Simulation summary

Q: What does rVV10 give for a neutral Ru vacancy in RuSn in Pm-3m (32-atom cell, Sn-rich) (remark: doubtful: it includes the strain energy of another functional's geometry)?
A: The formation enthalpy is 0.1 eV.

Q: What does BEEF-vdW give for HfMn₃NbTi in No. 139 (remark: doubtful)?
A: The mixing energy relative to Ti₂NbMn₃ and Hf₂NbMn₃ in the P4/mmm structure is 11.82 meV atom⁻¹.

Task: estimate the HSE06 result for the Br₄Cl₂ReTl₂(001) surface in No. 12 (thickness t = 5.9 Å) (remark: not the ground state).
Answer: specific surface energy 0.0 J/m²

Task: estimate the PBEsol result for the Fe₄Hf₅Nb(101) surface in No. 123 (thickness t = 9.2 Å) (remark: doubtful).
Answer: specific surface energy 2.8 J/m²